Simulation summary

| Crystal | Space group | Case | Theory | Remark | Result |
|---|---|---|---|---|---|
| triclinic O4PbPt2 | #2 | Cu-on-Pt substitution (site 3 of 4), 1 of 8 replaced | PET-OMat-S (machine-learned potential) | - | substitution energy 0.05 eV |
| rhombohedral Ge15P | #166 | dopants on nearby sites | AM05 | doubtful: it includes the strain energy of another functional's geometry | interaction energy of the pair (negative for attraction) -0.092 eV |
| cubic CeSn3 | #221 | (111) facet, film thickness 5.4 Å | PBE | doubtful | density of states within about 0.2 eV of the Fermi level 1.974 states/eV per atom |
| trigonal MoReS8Sn2 | #156 | neutral S vacancy (site 2 of 8), periodic cell with 36 atoms | PBE+D3(BJ) | - | mean outward shift of the defect site's first shell of neighbours -0.101 Å; largest shift of a host atom 0.163 Å |